DFT results

Compound; System; Theory; Remark; Photon energy at which the O K-edge absorption cross section first reaches 0.25 Mb [eV]; Intensity-weighted mean energy of the O K-edge absorption (528–548 eV) [eV]; O K-edge XAS peak position (1st of 2 peaks) [eV]; Energy position of oxygen K-edge XANES peak 2 of 2 [eV]
a-InGaZnO4 at a low density of 5.24 g/cm³; O atom (neighbours Zn at 1.85 Å (which has 4 O), Zn at 1.96 Å (4 O), In at 2.04 Å (5 O)), sample 4, generated by quenching, no defect introduced, smeared by 1 eV, energy axis anchored to the peak position measured for ZnO; LAK with a full core hole on r2SCAN geometries; "such values missed their lab check; a learned potential made the glass"; 531.17; 538.77; 534.5; 543.5